Computed values

Q: What does PBEsol give for ordered Sc0.6In0.2Al0.2N in R3m, no. 160?
A: The calculated widest band gap in the vicinity of the Fermi level is 0.548 eV and the calculated ε(lowest unoccupied) − ε(highest occupied) is 0.548 eV.

Q: What does PBE give for CoMn(110) surface in Pm-3m, no. 221 (9.9 Å thick)?
A: The net magnetic moment μ is 1.96 Bohr magnetons per atom.

Task: estimate the PBE result for a (100)-oriented slab of TiO2 (≈9 Å thick, O → S substitution at the outermost O sites).
Answer: mean nearest-neighbor separation 1.971 angstrom, vertical distance between the top and bottom atoms 10.03 angstrom and shortest interatomic distance between a substituted site and the remainder of the film 2.310 angstrom

Q: What does RPBE give for Ge substituting for Al (site 2 of 2) in InGaAl2N4 in Pm (1 in 8)?
A: The calculated widest band gap in the vicinity of the Fermi level is 1.416 eV and the calculated ε(lowest unoccupied) − ε(highest occupied) is 0.000 eV.

Q: What does PBEsol give for the Si(C) defect (site 2 of 2) in Nb4C3 in R-3m, no. 166 (on 1 of 12 sublattice sites)?
A: The cell length a is 3.157 angstrom, the c is 30.77 angstrom, the ⟨d_NN⟩ (dopant site, 6-fold coordination) is 2.402 angstrom and the change in average atomic volume is 3.321 %.

Task: estimate the PBEsol result for TiTaSi2 in P-6m2, no. 187 (remark: without LO-TO splitting).
Answer: maximum zone-center phonon frequency (no LO-TO splitting) 417 1/cm

Task: estimate the PBE result for the Co(Cr) defect in CuCrGe2O6 in R3, no. 146 (on 1 of 4 sublattice sites).
Answer: energy of substitution 2.15 eV

Task: estimate the PBEsol result for HfZrCN(11-20) surface in R3m, no. 160 (9.7 Å thick).
Answer: mean nearest-neighbor separation 2.193 angstrom, slab thickness d between the centres of the outermost atoms 8.073 angstrom and closest atom–atom distance 2.121 angstrom